Formula	Space group	System	Functional	Strain-induced change in total energy [meV per atom]	Longitudinal stress in uniaxial tension (+) or compression (−) [GPa]
PdPtCu2O4	#10	-3% uniaxial strain along [001]	MACE-MPA-0 (machine-learned potential)	4.956	-4.505